Simulation summary

Within PET-OMat-S (machine-learned potential), TlSe (Pm-3m) is found to have an energy difference ΔE with respect to the I4/mcm phase of 201.5 meV/atom. lanthanum aluminum oxide (P6$_3$/mmc, #194) was studied in DFT (PBEsol), where its energy difference ΔE with respect to the I4/mcm phase equals 274.4 meV/atom. InSe (P63/mmc) was studied in PET-MAD-S 1.6 (machine-learned potential), where its energy difference ΔE with respect to the I4/mcm phase equals 77.82 meV/atom. cubic CsPbBr3 (Pm-3m) was studied in DFT (PBE) (remark: doubtful: it includes the strain energy of another functional's geometry), where its energy difference ΔE with respect to the I4/mcm phase equals 12.52 meV/atom. SrTaNO2 (Pmc21) was studied in MACE-MPA-0 (machine-learned potential), where its energy difference ΔE with respect to the I4/mcm phase equals -51.04 meV/atom. indium monotelluride (F$\bar{4}$3m, #216) was studied in PET-MAD-S 1.6 (machine-learned potential), where its energy difference ΔE with respect to the I4/mcm phase equals 212.9 meV/atom. strontium hafnate (Imma, #74) was studied in PW91 (remark: doubtful: it includes the strain energy of another functional's geometry), where its energy difference ΔE with respect to the I4/mcm phase equals -4.60 meV/atom.